At the r2SCAN+rVV10 level, perovskite SrHfO3 doped with Bi and K on the Sr site (1 and 1 per 8 formula units, respectively) (lowest-energy configuration found, zero stress, space group Pm, pseudocubic axes with a ≤ b ≤ c) (remark: this method missed its lab check; the cell is polar, so this may be a frozen ferroelectric's response) shows a wavenumber of the soft transverse optical phonon polarised along a of 51 cm^-1, a soft-mode frequency (E ∥ b) of 37 cm^-1, a frequency of the c-polarised soft phonon of 63 cm^-1, a soft-mode share of the a-axis lattice permittivity of 0.18, a Δε_soft/ε_ion along b of 0.46 and a soft-mode fraction of the ionic dielectric constant along c of 0.16. According to LAK on r2SCAN geometries, an In atom (with a share of the trapped electrons; neighbours O at 2.12, 2.15, 2.17 and 2.33 Å; nearest metal In at 2.86 Å; 2.04 Å from the defect) at an O vacancy (charge 0; the missing O was bonded to 3 In and 1 Zn; nearest metals In at 1.8 Å, In at 2.0 Å, Zn at 2.5 Å, In at 2.7 Å and In at 3.5 Å) in In-Zn-O in the amorphous phase (In:Zn at. ratio 1:3) (remark: such values missed their lab check, which had only other elements; a learned potential made the glass; it may ionize in a larger cell) has a C_Q (e²qQ/h) of ¹¹⁵In of -253 MHz and a η (EFG) of 0.73.